Computed values

Task: estimate the hybrid DFT (HSE06) result for an Al_{Sc}⁰ center (site 3 of 4) in Sc₅Al₃N₈ (P2/m) (32-atom cell).
Answer: theoretical max. energy gap near EF 1.661 eV and theoretical energy gap between occupied and unoccupied states 1.661 eV

Task: estimate the HSE12 result for calcium tungstate (I4₁/a).
Answer: theoretical max. energy gap near EF 6.053 eV and theoretical energy gap between occupied and unoccupied states 6.053 eV